First-principles data

Task: estimate the r²SCAN result for hexagonal magnesium cobalt ruthenium phosphide (MgCo3Ru3P4) in P-6m2.
Answer: plasma frequency ω_p 2.29 eV, Fermi velocity v_F (rms) 2.00 ×10⁵ m/s, bulk resistivity × electron mean free path 21.0 ×10⁻¹⁶ Ω m², ħω_p,min 2.23 eV, maximum Drude plasma frequency 2.32 eV and product of bulk resistivity and mean free path (ρ_0λ) along the optimal axis 20.6 ×10⁻¹⁶ Ω m²

Task: estimate the r²SCAN result for Tl2CaCdF6 in P4/mmm.
Answer: electron effective mass m* 0.54 m0